Computed values

compound  symmetry  system  theory  ionization energy [eV]
GaBSb2  P3m1  (11-20) surface, 7.9 Å film  optB88-vdW  4.74
LiGaAsI (112̄0) surface  R3m  6.2 Å film  DFT (PBE)  5.01
BaPbS2  R-3m  (11-20) surface, 4.3 Å film  DFT (PBE)  4.18
B₂NP (112̄0) surface  R3m  8.7 Å film  r2SCAN meta-GGA  4.95